[DFT (PBEsol)] AgAu₂Ga [I4/mmm, No. 139], same cell size and shape as Pt₂AgGa: lowest zone-center optical phonon frequency (negative if imaginary) = 86.83 cm-1
[PET-OMat-S (machine-learned potential)] N₃TaTi₂ [Immm, No. 71]: lowest zone-center optical phonon frequency (negative if imaginary) = 72.09 cm-1
[DFT (PBEsol)] P₂Sc₃Se [Immm, No. 71]: lowest zone-center optical phonon frequency (negative if imaginary) = 122.3 cm-1
[DFT (PBEsol)] L12 Ag₃In: lowest zone-center optical phonon frequency (negative if imaginary) = 97.20 cm-1
[MACE-MPA-0 (machine-learned potential)] CaMgSe₂ [P4/mmm, No. 123]: lowest zone-center optical phonon frequency (negative if imaginary) = 68.27 cm-1
[PET-OMat-S (machine-learned potential)] AlAsIn₃N₃ [P3m1, No. 156]: lowest zone-center optical phonon frequency (negative if imaginary) = 46.62 cm-1
[r2SCAN+D3(BJ)] CaCd2ZnSe4 [R3m]: lowest zone-center optical phonon frequency (negative if imaginary) = 14.46 cm-1, average high-frequency dielectric constant = 5.714, polarization-averaged long-wavelength refractive index = 2.390
[DFT (PBEsol)] NaSSb [P2₁/m, No. 11]: lowest zone-center optical phonon frequency (negative if imaginary) = 21.94 cm-1
[DFT (PBEsol)] C₂Ge₃Si₅ [Cm, No. 8]: lowest zone-center optical phonon frequency (negative if imaginary) = 83.27 cm-1
[optB88-vdW] CaF₆K₂Na [Fm3̄m, No. 225], P = 6 GPa: lowest zone-center optical phonon frequency (negative if imaginary) = -111.5 cm-1
[r2SCAN meta-GGA] Co2NiSi3P6 [C2], +1.2% biaxial strain in the (010) plane: lowest zone-center optical phonon frequency (negative if imaginary) = 69.29 cm-1
[DFT (PBEsol)] TiRuCuSn [I-4m2]: lowest zone-center optical phonon frequency (negative if imaginary) = 107.4 cm-1